Calculations on an O atom (bonded to 1 Ga and 2 Zn; to 1 Ga and 3 Zn without the defect; 3.59 Å from the defect) at interstitial H (charge -1; as H on metal; nearest metals Zn at 1.6 Å, Zn at 1.7 Å, In at 2.3 Å, Ga at 3.3 Å and Zn at 3.5 Å) in low-density non-crystalline InGaZnO4 (mass density 5.53 g/cm³) with HSE06 on r²SCAN geometries (remark: such values missed their lab check; a learned potential made the glass; usually not the lowest form at this charge) yield a quadrupole coupling C_Q of ¹⁷O of 3.91 MHz.